Q: What does hybrid DFT (HSE06) give for H4MnO2BrCl (space group Cm) (remark: doubtful: it includes the strain energy of another functional's geometry)?
A: The energy of mixing from H4MnO2Cl2 and H4MnO2Br2 in the C2/m structure is 2.942 meV/atom.